We ran r2SCAN on a Co-on-Ni substitution (site 1 of 2) in Ni4 O8 Sr1 (R-3m, rhombohedral) (6.25% Co) and found that its density of states within about 0.4 eV of the Fermi level is 0.443 states/eV per atom, its spin polarisation near the Fermi level is 29.53 %, its net spin moment of the cell is 6.882 μB and its largest spin moment on one atom is 1.657 μB. We ran PBEsol on a Co-on-Cu substitution (site 5 of 5) in Cu5 Pt1 (Cm, monoclinic) (1 in 30) and found that its density of states within about 0.4 eV of the Fermi level is 0.473 states/eV per atom, its spin polarisation near the Fermi level is -16.61 %, its net spin moment of the cell is 1.883 μB and its largest spin moment on one atom is 1.591 μB. When a Ta-on-Zr substitution (site 3 of 4) in C2 Hf1 N3 Zr4 (I4mm, tetragonal) (1 in 20) is calculated with HSE06, the density of states within about 0.4 eV of the Fermi level is 0.223 states/eV per atom. We ran HSE06 on a neutral Rb self-interstitial in F6 Rb2 Tc1 (P-3m1, trigonal) (27-atom cell) (remark: doubtful: the average over energy may be far from the value at the Fermi level itself, and can even change the other way) and found that its density of states within about 0.4 eV of the Fermi level is 0.331 states/eV per atom.